DFT results

Task: estimate the optB86b-vdW result for rhombohedral Ti2SiTe2 (#166).
Answer: volume 22 Å³ per atom

Task: estimate the r2SCAN+D4 result for hexagonal molybdenum(IV) oxide (#194).
Answer: bulk modulus 106 GPa